Crystal	Space group	Method	Remark	Fermi surface area summed over both spins [Å⁻²]	Mean Fermi velocity [×10⁵ m/s]	Density of states at the Fermi level [states/(eV atom)]
LiRh3	Imm2	r2SCAN + spin-orbit coupling	not checked against measurements	46.1	5.71	0.800